DFT results

Q: What does r2SCAN give for the Ga6Zn6Ag(110) surface [#71] (remark: perhaps lowered by a distortion)?
A: The E_surf is 0.46 J m-2.

Q: What does r2SCAN+U give for Co2P3O10 [#2]?
A: The thermal-conductivity-weighted median phonon mean free path Λ50 at 300 K (Boltzmann transport, r2SCAN with Hubbard U) is 10.7 nm and the r2SCAN+U BTE 4ph share of heat-carrying phonon scattering at T = 300 K is 26.8 %.

Task: estimate the r2SCAN result for the (101) surface of Th2S3-type Ti2O3 [Pnma].
Answer: E_surf 1.53 J m-2

Q: What does Boltzmann equation in r2SCAN give for ZnNa2SiO4 [#7]?
A: The proportion of κL due to wave-like phonon tunnelling at 300 K (Boltzmann equation, r2SCAN) is 6.81 %, the κL,max/κL,min at 300 K (r2SCAN, BTE) is 1.56, the lattice thermal conductivity along the least conductive direction at 300 K (BTE, r2SCAN) is 4.21 W m⁻¹ K⁻¹, the average phonon broadening relative to mode frequency at 300 K from the BTE with the r2SCAN functional is 2.56 % and the mean phonon thermal conductivity at 300 K calculated with the r2SCAN functional is 5.28 W m⁻¹ K⁻¹.

Task: estimate the r2SCAN result for the L12 Al3Y(211) surface.
Answer: E_vac − EF 3.79 eV

Q: What does r2SCAN+U give for langasite NbFe3Ba3Si2O14?
A: The volume is 14.5 Å³/atom.

Task: estimate the Meep, on r2SCAN result for Ti3ZnN [Cmcm].
Answer: 365 nm extinction ratio as a wire-grid polarizer 25.1 dB and wire-grid transmittance T at λ = 365 nm 65 %

Q: What does r2SCAN give for Gd2ScNbO7 [Imma]?
A: The maximum local magnetic moment is 6.86 μB, the net magnetization is 0.00 T and the energy by which FM order is favored over the best competing order is -2 meV per magnetic atom.

Task: estimate the HSE06 result for Ca2SiO4 [Imma].
Answer: calculated smallest valence-to-conduction band separation at the same k-point 5.60 eV

Q: What does perturbation theory (r2SCAN) give for ordered MgSe0.8S0.2 [#36] (temperature: 900, bands: hse06, carriers: electrons, doping: 19)?
A: The high-frequency dielectric constant used as input to AMSET is 4.2.

Q: What does r2SCAN give for the WPb2O5(20-1) surface [#12]?
A: The E_surf is 0.38 J m-2.

Q: What does r2SCAN+U give for MnMg2SbO6 [#1]?
A: The formation energy per atom is -2.33 eV per atom.

Task: estimate the DD-RSH-CAM with spin-orbit coupling result for Zn2MgS3 [#9].
Answer: calculated smallest vertical gap relative to the band gap Eg, both from DD-RSH-CAM 0.00 eV

Q: What does strained cells' stresses (r2SCAN+rVV10) give for Ga5AgTe8 [#111]?
A: The longitudinal modulus CL as entered in AMSET is 60 GPa.

Q: What does HSE06 give for Rb2TcCl6 [Fm-3m]?
A: The calculated bandgap energy is 3.13 eV.

Task: estimate the HSE06, on the structure from r2SCAN result for SrLaZnRuO6 [Pc].
Answer: ε_inf 5.31

Task: estimate the Boltzmann equation in PET-MAD, on a structure that the potential relaxed and DFT didn't result for AlCu2BS4 [#82] (temperature: 300).
Answer: MLIP-BTE ⟨κ_lat⟩ at 300 K 6.06 W m⁻¹ K⁻¹, κph at 300 K along the most thermally conductive direction, from the BTE using a machine learning potential (MLP) 6.62 W m⁻¹ K⁻¹, MLIP-BTE phonon thermal conductivity at 300 K, minimised over all directions 5.78 W m⁻¹ K⁻¹, lattice thermal conductivity anisotropy ratio κ_max/κ_min at 300 K (BTE, machine-learned potential) 1.15, Tr(κL)/3 of the isotope-pure crystal at 300 K from the phonon Boltzmann equation with an ML interatomic potential 6.11 W m⁻¹ K⁻¹ and phonon ⟨Γ/ω⟩ at 300 K (MLIP, BTE) 2.40 %

Task: estimate the r2SCAN+U result for MnNaSi2O6 pyroxene.
Answer: thermal-conductivity-weighted median phonon mean free path Λ50 at 300 K (Boltzmann transport, r2SCAN with Hubbard U) 37.1 nm, r2SCAN+U BTE 4ph share of heat-carrying phonon scattering at T = 300 K 9.3 % and r2SCAN+U lattice thermal conductivity at 300 K for a grain size of 50 nm, normalized to the bulk value 59.6 %

Q: What does PBEsol, with the gap widened to HSE06's give for LaNa3O3 [#221]?
A: The electronic dielectric constant with a scissor shift to the HSE06 band gap is 3.3 and the static relative permittivity εr with the bandgap opened to match HSE06 is 12.4.

Q: What does r2SCAN give for Y7In3N2 [Cmmm]?
A: The calculated density is 5.93 g cm⁻³, the decomposition energy ΔEd (compound minus competing phases) is 39 meV/atom, the cohesive energy per atom is 4.85 eV per atom and the DOS at EF is 0.39 per eV per atom.

Task: estimate the r2SCAN+rVV10 result for the ErAsTe(103) surface [#62].
Answer: E_surf 0.98 J m-2

Q: What does r2SCAN give for AlCdLa [#12]?
A: The r2SCAN resistivity of a square wire of width 8 nm at 300 K, including any spin-orbit correction is 77.7 μΩ cm, the Drude relaxation time at 300 K (r2SCAN, with any spin-orbit correction) is 13.4 fs, the ρph(77 K) from Ziman's formula (r2SCAN, with any SOC correction) is 10.94 μΩ cm, the unscreened plasma frequency ωp from the r²SCAN functional is 2.48 eV, the d ln ρe-ph/dT at T = 300 K (r2SCAN, SOC-corrected where applicable) is 0.353 % per K and the ratio of worst-direction to best-direction resistivity in r2SCAN, after any SOC correction is 1.88.

Q: What does HSE06 give for Zn2PN3 [Cmc21]?
A: The volume is 10.5 Å³/atom.

Task: estimate the HSE06 result for Cu3CsO2 [#164].
Answer: Δn at 193 nm (HSE06 bands) 0.106 and refractive index n at 193 nm from the HSE06 band structure 1.67